First-principles data

With r2SCAN, we obtain for γ-Si3N4 in Fd-3m a density ρ of 4.03 g/cm³, a ΔE vs. competing phases of 161 meV atom⁻¹ and a cohesive energy of 5.86 eV atom⁻¹. Measurements on it find a density of 4.012 g/cm³ (γ (cubic spinel), polycrystal). Measurements on Si3N4 (α, P31c) find a cohesive energy of 3993.2 kJ/mol.